Simulation summary

With r2SCAN+rVV10, we obtain for BaPtSe₆ (#148) (remark: without LO-TO splitting) a top zone-centre optical mode of 271 cm⁻¹. With DFT (r2SCAN), we obtain for LiHg3S3I (R3m) a mass per unit volume of 6.36 g cm⁻³, an energy relative to the most stable decomposition products of 55 meV atom⁻¹ and a cohesion energy of 2.11 eV/atom. With r2SCAN+rVV10, we obtain for RbCaI₃ (#148) a mass per unit volume of 3.63 g cm⁻³ and a cohesion energy of 3.25 eV/atom. Calculations on TlSbSe₂ (#8) with r2SCAN with spin-orbit coupling yield a uniaxial spin fraction at the CB edge (r2SCAN) of 57 %, a CBM spin splitting (r2SCAN) of 147 meV, a r2SCAN spin splitting at the valence band maximum of 52 meV, a CBM Rashba splitting parameter calculated with r²SCAN of 0.79 eV Å and a valence-band-edge valley splitting calculated with r²SCAN of 0.000 meV. Calculations on K3AsS4 (R3c) with DFT (r2SCAN) yield a heat of formation of -1.0 eV/atom. With r2SCAN, of the electrons alone, at long wavelengths, we obtain for perovskite YGaO3 (Pnma) a refractive index n of 2.049 and an optical birefringence of 0.031. Calculations on Mg₃MoO₆ (#146) with BEEF-vdW yield a calculated E_g of 2.4 eV. With DFT (r2SCAN), we obtain for Ba2PtIrN2 (P4/mmm) a net magnetization of 0.0 μ_B/atom.